Calculated properties

a mean-field microkinetic model on optB88-vdW//rev-vdW-DF2 (worse than guessing on published processes) predicts that thermal ALD of HfSi on Si-terminated HfSi(210) (axes b < c < a) from HfI4, then SiHCl3, then H2 (doses: 10 Pa for 2 s then 100 Pa for 10 s then 100 Pa for 10 s, with 5 s purges) (remark: this model missed its lab check; some by-products' volatility is assumed; no growth of HfSi; that may be false, as this functional puts deposition too far uphill) has a net Hf atom uptake per ALD cycle at 200 °C of 0.00 atoms/nm², a net Si atom uptake per ALD cycle at 200 °C of 0.00 atoms/nm², a net Hf atom uptake per ALD cycle at 300 °C of 0.021 atoms/nm² and a net Si atom uptake per ALD cycle at 300 °C of 0.021 atoms/nm². a mean-field microkinetic model on r2SCAN+rVV10//rev-vdW-DF2 (worse than guessing on published processes) predicts that thermally activated (plasma-free) ALD of HfN on HfN(100) exposing both Hf and N, exposures in the order HfBr$_{4}$, H$_{2}$, NH$_{3}$ (doses: 10 Pa for 2 s then 100 Pa for 10 s then 100 Pa for 10 s, with 5 s purges) (remark: this model missed its lab check; the model lacks some of a nitride's states, so a lack of growth may be false; no growth of HfN; that may be false, as this functional puts deposition too far uphill) has a net Hf atom uptake per ALD cycle at 100 °C of 0.00 atoms/nm², a net N atom uptake per ALD cycle at 100 °C of 0.00 atoms/nm², a net Hf atom uptake per ALD cycle at 200 °C of 0.00 atoms/nm², a net N atom uptake per ALD cycle at 200 °C of 0.00 atoms/nm², a net Hf atom uptake per ALD cycle at 300 °C of 0.00 atoms/nm² and a net N atom uptake per ALD cycle at 300 °C of 0.00 atoms/nm².